First-principles data

Calculations on the (100) surface of CoPdNi2 (I-4m2) (7.1 Å film) with rMS-RPBEl yield a density of states within about 0.2 eV of the Fermi level of 0.976 states/eV per atom, a spin polarisation near the Fermi level of -70.74 % and a largest spin moment on one atom of 2.110 μB.
With r2SCAN, we obtain for the (100) face of AgSn intermetallic (I4/m, #87) (5.3 Å thick film) (remark: doubtful) a density of states within about 0.2 eV of the Fermi level of 0.446 states/eV per atom.
Calculations on CrP2 (C2/m) with r2SCAN yield a density of states within about 0.2 eV of the Fermi level of 0.209 states/eV per atom.
With r2SCAN, we obtain for the (111) face of scandium tin nitride Sc$_{6}$Sn$_{2}$N (Fm-3m, #225) (20.5 Å thick film) a density of states within about 0.2 eV of the Fermi level of 1.125 states/eV per atom.
Calculations on the (101) face of NbPd intermetallic (P4/mmm, #123) (9.2 Å thick film) with PBEsol (remark: doubtful) yield a density of states within about 0.2 eV of the Fermi level of 0.987 states/eV per atom.
Calculations on the (100) face of Nb$_{2}$Ni intermetallic (I4/mcm, #140) (12.3 Å thick film) with HSE06 yield a density of states within about 0.2 eV of the Fermi level of 0.796 states/eV per atom.
With PBEsol, we obtain for the (001) face of potassium tungsten sulfide K$_{3}$WS$_{4}$ (I-43m, #217) (15.2 Å thick film) a density of states within about 0.2 eV of the Fermi level of 0.674 states/eV per atom.
With optPBE-vdW, we obtain for the (100) face of Hf$_{2}$Ni$_{2}$Zn$_{3}$ intermetallic (C2/m, #12) (4.1 Å thick film) a density of states within about 0.2 eV of the Fermi level of 0.931 states/eV per atom.
Calculations on a (110) film of nickel selenide NiSe (ca. 9 Å thick) with PBEsol yield a density of states within about 0.2 eV of the Fermi level of 0.868 states/eV per atom.
Calculations on the (110) face of TaMn$_{4}$Al$_{3}$ intermetallic (P4/mmm, #123) (8.5 Å thick film) with r2SCAN+rVV10 yield a density of states within about 0.2 eV of the Fermi level of 0.613 states/eV per atom, a spin polarisation near the Fermi level of -31.83 % and a largest spin moment on one atom of 3.805 μB.
With PBEsol, we obtain for the (001) face of AuCu$_{3}$Al$_{2}$ intermetallic (I4$_{1}$/amd, #141) (5.7 Å thick film) (remark: doubtful) a density of states within about 0.2 eV of the Fermi level of 0.289 states/eV per atom.
With r2SCAN+SOC, we obtain for the (001) face of Zr$_{2}$TiRh$_{3}$ intermetallic (Immm, #71) (21.9 Å thick film) a density of states within about 0.2 eV of the Fermi level of 0.477 states/eV per atom.